Calculated properties

| Crystal | Symmetry | Functional | Remark | Result |
|---|---|---|---|---|
| CrSnSeO4 | P1 | r²SCAN+U+rVV10 | the magnetic order is undecided | maximum local moment m_max 2.33 μ_B; saturation magnetic polarisation Js 0.26 T; lowest energy among non-FM spin configurations, referenced to FM 1 meV per magnetic atom |
| Ca2BiO4 | Pbam, orthorhombic | r2SCAN | - | shear modulus 55 GPa; modulus of elasticity 142 GPa |
| Sr4Ca4Ti3Ge5O24(100) surface | I4_1/a, tetragonal | r2SCAN | - | surface formation energy 1.86 J m-2 |
| Na2MgSc2Te5 | P3m1 | r²SCAN+rVV10 | - | calculated density 4.51 g/cm^3; energy relative to competing phases 16 meV/atom; cohesive energy (E_coh) 3.82 eV atom⁻¹ |